## hole in rutile SnO2 under strains of 0% and −3%
Our DFT code (PBEsol+U) results
self-trapping energy: 0.871 eV
hopping barrier: 0.481 eV
optical depth: 2.36 eV

## hole in MgO under strains of −2.5% and +2%
Our DFT code (PBEsol with a tuned U) results
self-trapping energy: 0.196 eV
hopping barrier: 0.403 eV
optical depth: 1.78 eV

## excess hole in strained corundum-type Al2O3 (ε = −3%, 0%)
HSE with exact exchange tuned to Koopmans' condition for each design results
self-trapping energy: 0.575 eV
hopping barrier: 0.141 eV
optical depth: 2.31 eV
energy left once the hole has gone: 0.000 eV

## excess hole in strained corundum-type Ga2O3 (ε = +3%, +1%)
Our DFT code (PBEsol with a tuned U) results
self-trapping energy: 1.14 eV
hopping barrier: 0.332 eV
optical depth: 2.79 eV

## a hole in corundum In2O3
Our DFT code (PBEsol with a tuned U) results
self-trapping energy: 0.219 eV
hopping barrier: 0.309 eV
optical depth: 1.45 eV

## hole in CaO under strains of −2% and 0%
Our DFT code (PBEsol+U) results
self-trapping energy: 0.623 eV
hopping barrier: 0.315 eV
optical depth: 1.92 eV

## hole in rutile GeO2 under strains of +3% and +3%
VASP (tuned hybrid, single points) results
self-trapping energy: 0.148 eV
hopping barrier: 0.313 eV
optical depth: 1.68 eV